Relaxed structures from a DFT study of Ti on Si's site at the Si core of the 30° Shockley partial in SiC (F-43m)

They can include metastable forms and reference structures, such as a clean host or a free molecule. Learned potentials proposed many of the starting structures, and made any amorphous part.

The defect in the dipole's cell (C288Si287Ti), relaxed in r2SCAN:
576
Lattice="16.4965 -15.1155 0.7512 15.6266 15.1155 -0.6638 0 0 12.3218" pbc="T T T"
C 9.602 7.229 -0.273
Si 20.343 5.345 -0.168
C 20.327 7.225 -0.174
Si 11.397 7.853 -0.189
Si 22.097 7.86 -0.229
C 11.422 9.748 -0.168
C 16.854 2.194 -0.055
Si 13.266 2.815 -0.091
Si 18.62 2.825 -0.08
C 13.21 4.694 -0.142
C 18.575 4.709 -0.125
Si 14.989 5.319 -0.122
C 14.874 7.186 -0.134
Ti 16.764 7.849 -0.136
C 16.772 9.85 -0.095
Si 13.217 10.372 -0.107
Si 18.56 10.381 -0.121
C 18.579 12.264 -0.071
Si 11.666 0.296 0.041
Si 16.936 0.309 0.031
C 13.268 12.264 -0.037
Si 15.066 12.904 -0.017
C 9.973 -0.365 0.115
Si 9.988 -2.254 0.229
Si 20.633 -2.189 0.179
C 22.519 -5.333 0.318
C 24.322 -2.761 0.334
Si 8.255 -4.815 0.366
Si 24.314 -4.682 0.388
C 8.274 -2.995 0.36
C 6.465 -5.391 0.453
Si 4.712 -2.225 0.548
Si 26.149 -2.173 0.653
C 4.737 -0.331 0.659
Si 3.048 0.322 0.744
C 31.683 -0.316 0.844
Si 29.928 0.32 0.896
C 3.236 2.213 0.914
C 26.304 -0.285 0.954
Si 5.057 2.822 0.974
Si 26.524 2.895 1.136
C 5.097 4.714 1.058
C 26.546 4.766 1.168
Si 6.902 5.319 1.19
Si 8.704 7.872 1.242
C 7.369 -0.502 1.26
C 8.783 2.144 1.317
C 24.752 2.348 1.256
C 10.52 4.7 1.329
Si 22.996 5.388 1.286
C 22.988 7.255 1.295
Si 10.563 2.808 1.384
Si 21.273 2.844 1.401
C 15.903 4.707 1.427
C 21.237 4.727 1.364
Si 12.308 5.332 1.382
Si 17.685 5.321 1.426
C 12.284 7.224 1.374
Si 19.452 7.85 1.387
Si 14.069 7.852 1.415
C 14.102 9.744 1.435
C 19.434 9.733 1.4
C 23.088 -0.311 1.49
C 14.179 2.192 1.473
C 19.518 2.201 1.465
Si 15.951 2.821 1.474
C 17.709 7.187 1.494
Si 15.885 10.391 1.46
C 15.927 12.278 1.519
Si 17.72 12.901 1.498
C 12.524 -0.326 1.619
C 17.845 -0.32 1.583
Si 9.001 0.268 1.571
Si 14.279 0.307 1.583
Si 19.602 0.317 1.551
Si 24.728 0.529 1.591
C 14.401 -12.9 1.692
Si 16.185 -12.27 1.672
C 16.231 -10.38 1.731
Si 18.017 -9.754 1.743
Si 16.22 -4.719 1.739
C 16.173 -2.834 1.688
Si 12.61 -2.211 1.706
Si 17.943 -2.204 1.684
Si 12.691 -9.736 1.779
C 12.692 -7.855 1.797
C 18.031 -7.863 1.765
Si 14.466 -7.231 1.765
Si 19.819 -7.238 1.8
C 14.447 -5.347 1.753
C 19.811 -5.347 1.781
Si 10.889 -4.735 1.816
Si 21.597 -4.713 1.829
C 10.855 -2.853 1.781
C 21.557 -2.824 1.764
Si 7.361 -2.303 1.841
Si 23.334 -2.159 1.785
C 23.413 -7.886 1.919
Si 9.139 -7.247 1.896
C 9.126 -5.379 1.909
C 25.219 -5.331 1.964
Si 5.58 -4.762 2.009
C 5.592 -2.89 2.037
Si 27.024 -4.726 2.112
Si 5.798 0.276 2.115
C 27.066 -2.833 2.188
Si 28.883 -2.214 2.263
C 2.189 -0.321 2.278
Si 0.441 0.319 2.328
C 29.031 -0.32 2.415
Si 27.297 0.325 2.503
C 5.988 2.155 2.505
C 27.379 2.226 2.645
Si 25.662 5.386 2.731
Si 7.815 2.745 2.781
Si 23.892 2.947 2.825
C 7.811 4.664 2.767
C 23.878 4.8 2.815
Si 9.603 5.32 2.842
C 9.6 7.228 2.811
C 22.165 2.223 2.941
C 13.218 4.707 2.939
Si 20.347 5.346 2.915
C 14.984 7.224 2.95
C 20.341 7.229 2.915
Si 11.392 7.855 2.897
Si 22.105 7.867 2.855
C 11.416 9.752 2.915
Si 22.225 0.331 3.041
C 11.482 2.183 2.967
C 16.857 2.194 3.025
Si 13.265 2.818 2.991
Si 18.623 2.822 3.003
C 18.581 4.7 2.964
Si 15.002 5.335 2.959
Si 16.768 7.852 2.97
C 16.776 9.743 2.98
Si 13.212 10.374 2.977
Si 18.559 10.368 2.958
C 13.257 12.267 3.049
C 18.6 12.26 3.008
C 15.192 -0.322 3.128
C 20.487 -0.312 3.119
Si 11.585 0.302 3.134
Si 16.945 0.309 3.11
Si 15.054 12.908 3.07
C 17.059 -12.901 3.201
Si 18.855 -12.273 3.213
C 13.511 -2.84 3.246
C 18.854 -2.833 3.249
Si 15.272 -2.207 3.217
C 9.791 -0.343 3.216
Si 13.529 -12.263 3.252
C 13.567 -10.374 3.303
C 18.904 -10.382 3.284
Si 20.7 -9.762 3.339
Si 15.346 -9.748 3.281
C 15.355 -7.86 3.302
Si 11.804 -7.235 3.35
Si 17.136 -7.234 3.302
C 11.787 -5.357 3.341
C 17.12 -5.347 3.288
Si 13.553 -4.723 3.294
Si 18.902 -4.72 3.304
Si 9.945 -2.219 3.314
Si 20.63 -2.196 3.264
C 10.035 -7.866 3.41
C 20.72 -7.865 3.355
Si 22.514 -7.239 3.431
C 22.521 -5.33 3.398
C 24.331 -2.75 3.41
C 6.459 -5.373 3.535
Si 8.22 -4.735 3.453
Si 24.317 -4.678 3.467
C 8.181 -2.817 3.453
Si 4.768 -2.242 3.624
Si 26.179 -2.185 3.73
C 4.947 -0.348 3.715
Si 3.146 0.305 3.807
C 31.653 -0.315 3.933
C 26.42 -0.317 4.046
Si 29.905 0.322 3.988
Si 24.774 0.527 3.956
C 3.26 2.2 3.988
Si 5.072 2.811 4.048
C 5.102 4.709 4.131
Si 26.538 2.902 4.221
C 24.782 2.341 4.342
C 26.552 4.771 4.25
Si 6.904 5.318 4.267
Si 8.703 7.873 4.322
C 8.75 2.127 4.417
C 10.516 4.692 4.411
C 21.238 4.727 4.446
Si 22.996 5.39 4.373
C 12.298 7.222 4.446
C 22.99 7.257 4.377
C 19.516 2.199 4.547
Si 10.551 2.796 4.472
Si 21.27 2.844 4.484
C 15.905 4.71 4.506
Si 12.309 5.329 4.462
Si 17.68 5.336 4.498
C 17.658 7.222 4.499
Si 19.435 7.847 4.461
Si 14.088 7.85 4.487
C 14.104 9.742 4.512
C 19.429 9.728 4.483
Si 15.891 10.372 4.529
C 23.198 -0.274 4.596
Si 14.284 0.308 4.645
Si 19.591 0.315 4.641
C 14.183 2.194 4.55
Si 15.954 2.824 4.552
C 15.934 12.263 4.585
Si 17.722 12.897 4.569
C 12.532 -0.328 4.667
C 17.838 -0.32 4.668
C 14.393 -12.899 4.774
Si 16.179 -12.268 4.753
C 16.228 -10.379 4.812
Si 18.015 -9.75 4.823
C 18.031 -7.86 4.846
Si 14.467 -7.23 4.847
C 14.447 -5.346 4.836
Si 16.22 -4.719 4.821
C 10.857 -2.858 4.836
C 16.172 -2.835 4.771
C 21.574 -2.811 4.843
Si 12.61 -2.213 4.774
Si 17.94 -2.204 4.767
Si 8.928 0.262 4.823
Si 12.694 -9.733 4.861
C 12.694 -7.853 4.88
Si 19.82 -7.235 4.881
C 19.814 -5.342 4.862
Si 10.89 -4.737 4.883
Si 21.604 -4.705 4.91
Si 23.363 -2.142 4.873
C 23.412 -7.886 4.999
Si 9.141 -7.249 4.959
C 9.128 -5.383 4.955
C 25.216 -5.33 5.046
Si 5.574 -4.769 5.101
Si 7.337 -2.296 5.103
Si 27.021 -4.726 5.198
C 5.577 -2.901 5.15
C 27.059 -2.833 5.282
C 2.201 -0.322 5.322
Si 28.875 -2.208 5.352
Si 0.449 0.319 5.384
Si 5.72 0.291 5.368
C 29.005 -0.313 5.519
Si 27.25 0.338 5.604
C 5.955 2.178 5.604
C 7.34 -0.489 5.682
C 27.378 2.231 5.732
C 7.806 4.673 5.848
Si 25.659 5.388 5.811
Si 7.796 2.759 5.871
Si 23.898 2.906 5.893
C 23.884 4.777 5.89
Si 9.603 5.322 5.922
C 9.605 7.23 5.888
Si 22.097 7.859 5.932
C 11.499 2.185 6.045
C 22.163 2.223 6.016
C 13.223 4.71 6.019
C 18.576 4.71 6.036
Si 15.004 5.337 6.039
Si 20.344 5.344 5.993
C 14.985 7.224 6.028
C 20.327 7.223 5.987
Si 11.401 7.854 5.972
Si 16.766 7.851 6.032
C 11.421 9.749 5.993
Si 18.548 10.362 6.038
Si 22.259 0.341 6.103
C 16.855 2.196 6.106
Si 13.272 2.825 6.07
Si 18.62 2.826 6.08
C 16.77 9.738 6.058
Si 13.217 10.372 6.054
C 18.569 12.247 6.09
C 13.267 12.264 6.124
Si 15.066 12.901 6.143
C 15.175 -0.32 6.211
C 20.505 -0.309 6.182
Si 11.667 0.3 6.202
Si 16.937 0.31 6.192
C 17.062 -12.902 6.276
Si 13.527 -12.264 6.337
Si 18.859 -12.274 6.287
C 13.501 -2.836 6.327
C 18.858 -2.832 6.328
Si 15.266 -2.205 6.297
Si 20.634 -2.191 6.34
C 9.974 -0.363 6.276
C 13.568 -10.375 6.385
C 18.906 -10.383 6.358
Si 20.702 -9.767 6.415
Si 15.346 -9.748 6.362
C 15.356 -7.86 6.383
C 20.719 -7.868 6.434
Si 11.801 -7.23 6.431
Si 17.136 -7.234 6.383
C 11.778 -5.35 6.423
C 17.122 -5.346 6.368
Si 13.548 -4.72 6.375
Si 18.903 -4.719 6.384
Si 9.989 -2.252 6.39
C 10.029 -7.853 6.49
Si 22.513 -7.242 6.511
C 22.518 -5.334 6.479
Si 8.254 -4.816 6.527
Si 24.313 -4.681 6.549
C 8.274 -2.995 6.521
C 24.321 -2.761 6.495
C 6.464 -5.392 6.614
Si 4.706 -2.234 6.709
Si 26.148 -2.173 6.814
C 4.735 -0.337 6.819
Si 3.048 0.32 6.905
C 31.683 -0.319 7.005
C 26.303 -0.285 7.115
Si 29.928 0.32 7.057
C 3.236 2.211 7.075
Si 5.057 2.821 7.135
C 5.097 4.714 7.219
Si 26.524 2.895 7.297
C 26.546 4.766 7.33
C 7.368 -0.502 7.42
C 24.753 2.348 7.417
Si 6.902 5.319 7.35
Si 22.998 5.387 7.446
Si 8.703 7.873 7.401
C 8.784 2.145 7.478
Si 10.565 2.809 7.545
C 10.524 4.702 7.489
C 21.24 4.725 7.523
Si 12.312 5.334 7.542
C 12.301 7.226 7.525
C 22.992 7.255 7.452
Si 19.437 7.848 7.536
C 14.181 2.195 7.634
C 19.52 2.197 7.622
Si 15.952 2.824 7.634
Si 21.274 2.842 7.56
C 15.904 4.71 7.587
Si 17.681 5.336 7.574
C 17.66 7.222 7.554
Si 14.089 7.852 7.564
C 14.104 9.743 7.593
C 19.431 9.73 7.56
Si 15.891 10.372 7.608
C 17.846 -0.32 7.744
C 23.088 -0.311 7.652
Si 9.001 0.269 7.732
Si 14.28 0.309 7.744
Si 19.603 0.315 7.71
C 15.932 12.262 7.67
Si 17.72 12.896 7.658
Si 16.185 -12.27 7.833
C 16.173 -2.835 7.849
Si 17.943 -2.204 7.845
C 12.525 -0.325 7.78
Si 24.728 0.529 7.753
C 14.402 -12.9 7.853
C 16.23 -10.38 7.892
Si 18.017 -9.754 7.903
Si 12.691 -9.736 7.94
C 18.031 -7.863 7.926
Si 14.466 -7.231 7.927
C 14.447 -5.347 7.914
C 19.81 -5.347 7.942
Si 16.22 -4.719 7.899
C 10.856 -2.852 7.942
C 21.557 -2.824 7.925
Si 12.61 -2.21 7.867
Si 23.334 -2.159 7.947
C 12.692 -7.855 7.958
Si 19.818 -7.238 7.962
Si 10.889 -4.734 7.977
Si 21.597 -4.713 7.99
Si 7.359 -2.303 8.002
C 23.412 -7.886 8.079
Si 9.141 -7.247 8.056
C 9.127 -5.379 8.069
C 25.218 -5.33 8.125
Si 5.577 -4.764 8.169
C 5.59 -2.892 8.198
Si 27.023 -4.725 8.272
C 27.064 -2.832 8.348
Si 5.797 0.274 8.275
Si 28.882 -2.214 8.423
C 2.189 -0.324 8.438
Si 0.442 0.319 8.487
C 29.029 -0.32 8.576
Si 27.296 0.325 8.664
C 5.988 2.154 8.665
C 27.379 2.226 8.807
Si 7.815 2.744 8.941
C 7.811 4.664 8.927
Si 25.662 5.386 8.892
Si 23.892 2.947 8.986
C 23.878 4.8 8.976
Si 9.603 5.32 9.001
C 9.6 7.228 8.966
Si 11.393 7.855 9.048
Si 22.106 7.867 9.007
C 11.482 2.183 9.128
C 22.165 2.223 9.102
C 13.218 4.706 9.1
C 18.582 4.697 9.105
Si 15.002 5.335 9.119
Si 20.348 5.345 9.07
C 14.985 7.224 9.107
C 20.343 7.228 9.057
Si 16.771 7.849 9.093
C 16.777 9.741 9.137
C 11.417 9.752 9.073
Si 13.212 10.374 9.134
Si 18.559 10.368 9.118
Si 22.225 0.331 9.202
C 16.857 2.194 9.184
Si 13.265 2.818 9.152
Si 18.623 2.82 9.155
C 13.258 12.267 9.206
C 18.6 12.26 9.169
Si 15.054 12.907 9.22
C 15.192 -0.322 9.289
C 20.487 -0.312 9.279
Si 11.585 0.302 9.295
Si 16.945 0.309 9.27
C 17.06 -12.901 9.362
Si 13.529 -12.264 9.413
Si 18.856 -12.273 9.373
C 18.904 -10.382 9.444
Si 15.346 -9.748 9.442
C 17.12 -5.347 9.449
C 13.512 -2.841 9.406
C 18.854 -2.833 9.41
Si 15.272 -2.207 9.377
Si 20.63 -2.196 9.425
C 9.791 -0.343 9.377
C 13.567 -10.374 9.464
Si 20.7 -9.762 9.499
C 15.355 -7.86 9.463
C 20.72 -7.865 9.516
Si 11.804 -7.235 9.51
Si 17.135 -7.234 9.463
C 11.787 -5.357 9.502
Si 13.553 -4.723 9.455
Si 18.902 -4.72 9.465
Si 9.945 -2.219 9.475
C 10.035 -7.865 9.57
Si 22.514 -7.239 9.592
C 22.521 -5.33 9.559
Si 8.22 -4.735 9.613
Si 24.317 -4.678 9.628
C 8.181 -2.817 9.613
C 24.331 -2.75 9.572
C 6.459 -5.373 9.694
Si 4.768 -2.242 9.785
Si 26.179 -2.185 9.891
C 4.947 -0.348 9.876
Si 3.146 0.306 9.967
C 31.653 -0.315 10.088
Si 29.905 0.322 10.148
Si 24.774 0.527 10.118
C 3.26 2.2 10.148
C 26.42 -0.317 10.207
Si 5.072 2.811 10.208
C 5.102 4.709 10.292
Si 26.538 2.902 10.383
C 26.552 4.771 10.411
Si 6.904 5.318 10.427
C 24.782 2.342 10.503
Si 22.994 5.391 10.534
C 22.987 7.257 10.535
Si 8.704 7.873 10.481
C 8.749 2.126 10.577
Si 10.549 2.794 10.632
Si 21.269 2.845 10.645
C 10.513 4.691 10.572
C 21.236 4.728 10.605
Si 12.304 5.327 10.622
Si 17.688 5.318 10.644
C 12.282 7.221 10.596
C 17.716 7.181 10.554
Si 14.068 7.848 10.636
Si 19.453 7.846 10.606
C 19.431 9.729 10.644
C 14.182 2.192 10.711
C 19.514 2.201 10.705
Si 15.953 2.821 10.712
C 15.904 4.707 10.667
C 14.102 9.742 10.67
Si 15.886 10.387 10.679
C 15.93 12.276 10.737
Si 17.723 12.901 10.728
C 12.532 -0.329 10.828
C 17.838 -0.32 10.829
C 23.198 -0.274 10.758
Si 14.284 0.306 10.805
Si 19.59 0.317 10.801
C 14.394 -12.899 10.935
Si 16.179 -12.268 10.913
C 16.172 -2.835 10.932
Si 12.61 -2.214 10.934
Si 17.94 -2.204 10.928
C 16.228 -10.378 10.973
Si 18.015 -9.75 10.984
Si 12.694 -9.733 11.022
C 12.693 -7.853 11.041
C 18.031 -7.86 11.007
Si 14.466 -7.23 11.009
Si 19.82 -7.235 11.042
C 14.446 -5.346 10.997
C 19.815 -5.342 11.023
Si 10.89 -4.738 11.044
Si 16.22 -4.719 10.982
C 10.856 -2.858 10.997
C 21.574 -2.81 11.005
Si 23.363 -2.141 11.034
Si 8.928 0.261 10.984
Si 9.139 -7.249 11.118
C 9.127 -5.383 11.115
Si 21.604 -4.705 11.071
C 23.413 -7.886 11.158
C 25.217 -5.33 11.206
Si 5.576 -4.767 11.261
C 5.579 -2.899 11.311
Si 7.338 -2.296 11.263
Si 27.022 -4.727 11.358
C 27.06 -2.834 11.442
Si 28.877 -2.208 11.512
C 2.202 -0.319 11.482
Si 0.449 0.319 11.543
Si 5.721 0.293 11.528
C 29.006 -0.313 11.679
C 7.34 -0.489 11.843
Si 27.25 0.337 11.765
C 5.955 2.18 11.764
C 27.378 2.231 11.893
Si 7.796 2.759 12.032
C 7.805 4.672 12.009
Si 25.657 5.388 11.972
Si 23.896 2.906 12.055
C 23.882 4.779 12.051
Si 9.601 5.322 12.083
C 11.494 2.179 12.206
C 22.161 2.225 12.177
C 20.504 -0.306 12.343
Si 22.258 0.342 12.265
C 17.062 -12.901 12.436
Si 18.859 -12.274 12.448
C 15.175 -0.321 12.372
Si 13.527 -12.264 12.497
C 13.568 -10.375 12.546
C 18.906 -10.383 12.519
Si 15.346 -9.748 12.523
C 15.356 -7.86 12.544
Si 17.136 -7.234 12.544
C 17.122 -5.346 12.529
Si 13.548 -4.72 12.536
Si 18.903 -4.718 12.545
C 13.501 -2.836 12.488
C 18.858 -2.831 12.489
Si 15.265 -2.206 12.458
Si 20.702 -9.767 12.576
C 20.72 -7.868 12.595
Si 11.799 -7.231 12.591
C 11.778 -5.35 12.583
C 10.026 -7.853 12.651
Si 22.514 -7.242 12.672
